[PET-OMat-S (machine-learned potential)] MoRe2B4 (Immm): lowest ω_opt(Γ) (< 0 if imaginary) = -133.2 cm⁻¹
[r²SCAN] Cu₃AsS₄ (Pc): mass per unit volume = 4.463 g/cm^3, mean NN distance = 2.245 Å, cell parameter a = 6.051 Å, unit cell dimension b = 7.110 Å, c-axis length = 6.840 Å, angle β between the conventional lattice vectors a and c = 95.20 degrees [observed: Cu3AsS4 (enargite, Pmn21): density 4.5 g/cm³ (specific gravity)]